Computed values

| crystal | system | theory | remark | reaction energy of the ligand's uptake [eV] |
|---|---|---|---|---|
| (111) CdF₂ surface | reaction Cd* + F* + HCOOH(g) → Cd(HCOO)* + HF(g) at a top Cd atom (originally bonded to 7 F), 1.50 nm² surface cell | HSE06-D3(BJ)//r2SCAN+rVV10 | not checked against measurements; a state may be metastable | -0.30 |
| amorphous-state ZrF₄ | reaction Zr* + F* + HI(g) → ZrI* + HF(g) at a top Zr atom (originally bonded to 6 F), 1.39 nm² surface cell | rev-vdW-DF2//r2SCAN+rVV10 | not checked against measurements; one site of one small amorphous model | 0.41 |
| fluorinated monoclinic ZrO2(-111), with 18.0 F per nm² | reaction Zr(NMe2)2* + F* + HNMe2(g) → Zr(NMe2)3* + HF(g) at a top Zr atom (originally bonded to 6 F; already out on the surface, 6.4 Å from its lattice site), in a rebuilt form of the surface, 1.33 nm² cell | HSE06-D3(BJ)//r2SCAN+rVV10 | not checked against measurements; includes a rearrangement of the surface; the last uptake includes an O atom's return to its site; the surface has many rebuilt forms, and lower ones may exist; the surface is metastable, as it has a lower form | 1.30 |
| bare α-Al2O3(0001) | reaction AlCl3(CH3CN)* + CH3CN(g) → AlCl3(CH3CN)2* at a top Al atom (originally bonded to 3 O), 1.37 nm² cell | ωB97M-V//r2SCAN+rVV10 | not checked against measurements; a state may be metastable; crowded by its periodic images | -0.59 |